Formula, Symmetry, Case, Functional, Remark, Highest-frequency Γ mode without LO–TO splitting [1/cm]
RbSr2TaO5, Immm, -, HSE06, without LO-TO splitting, 718
trigonal Al3 As1 N2, "P3m1, #156", -, SevenNet-l3i5 (machine-learned potential), doubtful: it relaxed to a cell whose proportions differ from the given one's by over 8%; without LO-TO splitting, 709
tetragonal Cu1 Ni2 W1, "P4/mmm, #123", -, MACE-MPA-0 (machine-learned potential), without LO-TO splitting, 234
wolframite-type MgMoO4, P2/c, at 4 GPa, PBEsol, without LO-TO splitting, 902
rhombohedral Cd1 Mg2 S2 Se1, "R3m, #160", at a pressure of 4 GPa, HISS, without LO-TO splitting, 377
Pb4GeSn3, P-43m, -, PBEsol, without LO-TO splitting, 168
AgCuNi2O4, P-6m2, -, PBEsol, without LO-TO splitting, 666
orthorhombic C6 Si5 W1, "C222, #21", -, PBEsol, without LO-TO splitting, 817